Simulation summary

r²SCAN run on Co2FeSi [F-43m] finished: K0 = 200 GPa
r²SCAN run on L10 FePt [P4/mmm], (1 0 0) slab finished: work function φ = 4.51 eV
r²SCAN run on Ag3VSe4 [P-43m], elements: metals finished: energy cost of the most favourable interchange of two atoms of different species = 1.40 eV
the study of a defect (r²SCAN, against HSE06's band edges) run on BaGe2 [Pnma], substitutional phosphorus on the germanium site (P_Ge) finished: defect formation energy at mid-gap under the most favorable growth conditions = 0.37 eV